DFT results

Within PBE, Fe$_2$PtNi$_9$ (0001) (space group P-3m1) (18.6 Å thick) is found to have a workfunction of 5.1 eV.

CoCu$_2$ (001) (space group I4/mmm) (5.6 Å thick) was studied in PBE, where its workfunction equals 4.7 eV.

Within PBEsol, NiAs-type titanium arsenide (11-20) (7.2 Å thick) is found to have a workfunction of 4.3 eV.

Within PBEsol, B20 AuBe (001) (7.0 Å thick) is found to have a workfunction of 4.9 eV.